Computed values

Calculations on InAl2P2Sb (Imm2) with GGA-PBEsol (remark: doubtful: the gap is so narrow that the bands may be inverted) yield a direction-averaged hole mass m_h (harmonic mean) of 0.391 m_0.
With GGA-PBEsol, we obtain for trigonal CsRb₂Br₃ (P3̄m1) a direction-averaged hole mass m_h (harmonic mean) of 1.359 m_0, a VRH shear modulus G of 6.48 GPa, an E_Hill of 16.75 GPa, a C11 of 21.53 GPa and a C12 of 7.47 GPa.
With r²SCAN, we obtain for Tl3NbO4 (Imm2) a direction-averaged hole mass m_h (harmonic mean) of 0.996 m_0.
Calculations on tetragonal Cs₂InCl₅ (I4mm) with HLE16 (remark: doubtful) yield a direction-averaged hole mass m_h (harmonic mean) of 4.817 m_0.
With LAK, we obtain for monoclinic AlSn₃C₃N (Pm) a direction-averaged hole mass m_h (harmonic mean) of 0.391 m_0.
Calculations on cubic Na₂OsZnC₆N₆ (Fm3̄m) with TASK yield a direction-averaged hole mass m_h (harmonic mean) of 1.658 m_0 and a median photon energy hν for optical transitions of 8.748 eV.
With GGA-PBEsol, we obtain for trigonal RbPtO₆I (P312) (remark: doubtful) a direction-averaged hole mass m_h (harmonic mean) of 6.341 m_0.
With PBEsol+U, we obtain for tetragonal ordered Cd₀.₆Mg₀.₄Se₀.₂Te₀.₈ (I4̄m2) a direction-averaged hole mass m_h (harmonic mean) of 0.245 m_0.
With GGA-PBEsol, we obtain for RbIBr (C2/m) (remark: doubtful) a direction-averaged hole mass m_h (harmonic mean) of 2.426 m_0.
Calculations on Bi3Tl3Se2STe3 (Cm) with OFR2 yield a direction-averaged hole mass m_h (harmonic mean) of 0.163 m_0.
Calculations on triclinic ScAl₄Sb₃P₂ (P1) with r²SCAN yield a direction-averaged hole mass m_h (harmonic mean) of 0.736 m_0, a VRH shear modulus G of 24.86 GPa, an E_Hill of 65.84 GPa, a maximum zone-centre phonon frequency ω_max of the modelled cell of 401.0 cm-1, an energy relative to the composition-weighted average of ScAl₄P₅ and ScAl₄Sb₅ in their I4̄ forms of 40.02 meV atom⁻¹ and a Poisson's ratio ν_H in the Hill approximation of 0.324.
Calculations on monoclinic Al₂Se₂S (Cm) with r2SCAN+D3(BJ) yield a direction-averaged hole mass m_h (harmonic mean) of 0.911 m_0.
Calculations on rhombohedral ordered ZnSe₀.₄Te₀.₆ (R3m) with MS1 yield a direction-averaged hole mass m_h (harmonic mean) of 0.246 m_0.
With GGA-PBEsol, we obtain for tetragonal ordered Na₀.₅Li₀.₅GaS₂ (I4̄) a direction-averaged hole mass m_h (harmonic mean) of 0.677 m_0, a VRH shear modulus G of 15.04 GPa, an E_Hill of 40.22 GPa, a C11 of 71.13 GPa and a C12 of 29.34 GPa.
With TASK, we obtain for rhombohedral Sn₅ZnS₃Se₃ (R3) a direction-averaged hole mass m_h (harmonic mean) of 0.393 m_0.
With TM, we obtain for Sr3OS2 (P-3m1) a direction-averaged hole mass m_h (harmonic mean) of 0.616 m_0.